famatinite-type Cu3AsSe4, Zn replacing Cu (site 1 of 2), 1 in 12 by LAK -> near-Fermi-level density of states (DOS, window half-width ≈ 0.4 eV) 0.317 states/eV per atom
Cs4NF (010) [C2/m], 4.5 Å film by WC (remark: doubtful: the pseudopotential, basis or grid may have caused an error) -> ionization energy 0.39 eV